Calculated properties

r2SCAN+rVV10 gives an aluminum-for-iron substitution (AlFe) in BaLa2FeS5 (I4/mcm) (1/4 substitution) a net spin moment of the cell of 11 μB and a largest spin moment on one atom of 3.253 μB.
r²SCAN predicts that the neutral indium self-interstitial (In_i) in RbNiInCl6 (P312) (27 atoms per supercell) has a net spin moment of the cell of 5 μB and a largest spin moment on one atom of 1.433 μB.
LDA+U predicts that an iron-for-tantalum substitution (FeTa) in double perovskite Sr2AlTaO6 (1/4 substitution) has a net spin moment of the cell of 3 μB and a largest spin moment on one atom of 2.833 μB.
r²SCAN predicts that an arsenic-for-sulfur substitution (AsS) (5-fold site) in SrSnS3 (Cmcm) (1/18 substitution) has a net spin moment of the cell of 1 μB and a largest spin moment on one atom of 0.502 μB.
r²SCAN gives the neutral carbon self-interstitial (C_i) in NiC2N2S2 (C2/m) (42 atoms per supercell) a net spin moment of the cell of 10 μB and a largest spin moment on one atom of 1.490 μB.
HSE06 predicts that a nitrogen-for-oxygen substitution (NO) (6-fold site) in BaLaFeNbO6 (I-4) (1/24 substitution) has a net spin moment of the cell of 17 μB and a largest spin moment on one atom of 4.130 μB.
HSE06+D3(BJ) predicts that a phosphorus-for-oxygen substitution (PO) in MoOCl4 (I4) (1/4 substitution) has a net spin moment of the cell of 1 μB and a largest spin moment on one atom of 0.282 μB.
r2SCAN+D4 predicts that a fluorine-for-sulfur substitution (FS) (next to 4 Zn) in ordered Cd0.2Zn0.8S0.4Se0.6 (Imm2) (1/6 substitution) has a net spin moment of the cell of 1 μB and a largest spin moment on one atom of 0.107 μB.
HSE12 predicts that a chlorine-for-oxygen substitution (ClO) in magnetite (Fe3O4) (1/16 substitution) has a net spin moment of the cell of 55 μB and a largest spin moment on one atom of 4.240 μB.
r²SCAN gives a neutral vacant aluminum site (VAl) in Al2Se3 (I41md) (30 atoms per supercell) (remark: doubtful) a net spin moment of the cell of 0.333 μB and a largest spin moment on one atom of 0.065 μB.
rVV10 predicts that a neutral vacant bromine site (VBr) in PH4Br (P4/nmm) (48 atoms per supercell) has a net spin moment of the cell of 0.999 μB and a largest spin moment on one atom of 0.011 μB.
r2SCAN+rVV10 gives a molybdenum-for-technetium substitution (MoTc) in LiCa2TcH6 (Fm-3m) (1/4 substitution) a net spin moment of the cell of 1 μB and a largest spin moment on one atom of 0.426 μB.
r2SCAN+D3(BJ)-ATM gives a vanadium-for-molybdenum substitution in scheelite-type CaMoO4 (1/8 substitution) a net spin moment of the cell of 1 μB and a largest spin moment on one atom of 0.201 μB.
SCAN+rVV10 gives a bismuth-for-tellurium substitution (BiTe) (next to 4 Cd) in ordered Cd0.5Zn0.5Se0.25Te0.75 (P-4m2) (1/12 substitution) (remark: doubtful) a net spin moment of the cell of 0.339 μB and a largest spin moment on one atom of 0.069 μB.
r²SCAN gives Pb substituting for In in ScInS2 (R-3m) (1 in 7) a net spin moment of the cell of 1.001 μB and a largest spin moment on one atom of 0.192 μB.
r2SCAN+D3(BJ) gives a hafnium-for-cadmium substitution (HfCd) in zinc blende CdS (1/16 substitution) (remark: doubtful: the moment doesn't fit the electron count, so bands are partly filled on this k-mesh) a net spin moment of the cell of 1.037 μB and a largest spin moment on one atom of 0.404 μB.
r²SCAN predicts that a copper-for-magnesium substitution (CuMg) (site 1 of 2) in ordered MgSn0.5Ge0.5N2 (Pc) (12.5% Cu substitution) has a net spin moment of the cell of 1 μB and a largest spin moment on one atom of 0.548 μB.
HLE16 predicts that the neutral boron self-interstitial (B_i) in RaB2SnO6 (R-3) (40 atoms per supercell) has a net spin moment of the cell of 1 μB and a largest spin moment on one atom of 0.467 μB.
TASK predicts that a neutral vacant indium site (VIn) (next to 1 Ga and 3 S) in In2GaSe2S (P3m1) (36 atoms per supercell) (remark: doubtful: the moment doesn't fit the electron count, so bands are partly filled on this k-mesh) has a net spin moment of the cell of 0.875 μB and a largest spin moment on one atom of 0.075 μB.
AM05 predicts that a neutral vacant arsenic site (VAs) in Cs4Au2AsBi (Amm2) (32 atoms per supercell) (remark: doubtful) has a net spin moment of the cell of 0.266 μB and a largest spin moment on one atom of 0.028 μB.
HSE06 predicts that a neutral vacant nitrogen site (VN) (site 1 of 8) in ordered Sc0.5Al0.5N (Pm) (32 atoms per supercell) (remark: doubtful) has a net spin moment of the cell of 0.500 μB and a largest spin moment on one atom of 0.077 μB.
PBEsol predicts that a neutral vacant phosphorus site (VP) (site 2 of 2) in ordered In0.5Ga0.5P0.75As0.25 (Amm2) (32 atoms per supercell) (remark: doubtful: the moment doesn't fit the electron count, so bands are partly filled on this k-mesh) has a net spin moment of the cell of 0.889 μB and a largest spin moment on one atom of 0.084 μB.
r2SCAN+D3(BJ) predicts that a niobium-for-zinc substitution (NbZn) in zinc blende ZnSe (F-43m) (1/16 substitution) has a net spin moment of the cell of 2.926 μB and a largest spin moment on one atom of 1.797 μB.
r2SCAN+D3(BJ)-ATM gives a germanium-for-tellurium substitution (GeTe) in sphalerite ZnTe (1/16 substitution) (remark: doubtful: the moment doesn't fit the electron count, so bands are partly filled on this k-mesh) a net spin moment of the cell of 0.889 μB and a largest spin moment on one atom of 0.175 μB.
r2SCAN+rVV10 predicts that a magnesium-for-lithium substitution (MgLi) (4-fold site) in ordered K0.4Li0.6I (C2/m) (1/9 substitution) has a net spin moment of the cell of 1 μB and a largest spin moment on one atom of 0.376 μB.
BLYP gives neutral interstitial boron (B_i) in SiO2 (P1) (24 atoms per supercell) a net spin moment of the cell of 1 μB and a largest spin moment on one atom of 0.654 μB.
HISS predicts that W substituting for Mn in Ta2MnSe4 (P-1) (1 in 4) has a net spin moment of the cell of 5.195 μB and a largest spin moment on one atom of 4.439 μB.
PBEsol gives a neutral vacant scandium site (VSc) (site 2 of 2) in Sc3InAl2N6 (C2/m) (36 atoms per supercell) (remark: doubtful: the moment doesn't fit the electron count, so bands are partly filled on this k-mesh) a net spin moment of the cell of 0.520 μB and a largest spin moment on one atom of 0.079 μB.
r²SCAN predicts that a nickel-for-germanium substitution (NiGe) in α-quartz GeO2 (P3121) (11.1% Ni substitution) has a net spin moment of the cell of 4 μB and a largest spin moment on one atom of 2.096 μB.
LDA+U gives a hafnium-for-uranium substitution (HfU) in hexagonal U3O8 (11.1% Hf substitution) a net spin moment of the cell of 4 μB and a largest spin moment on one atom of 0.818 μB.
r2SCAN+D3(BJ) predicts that Ga substituting for Zn (site 2 of 4) in Zn4S3Se (Pmc21) (1 in 16) (remark: doubtful: the moment doesn't fit the electron count, so bands are partly filled on this k-mesh) has a net spin moment of the cell of 0.766 μB and a largest spin moment on one atom of 0.211 μB.
PBEsol gives a copper-for-zinc substitution (CuZn) in NaLiZnO2 (P3m1) (1/9 substitution) a net spin moment of the cell of 1 μB and a largest spin moment on one atom of 0.523 μB.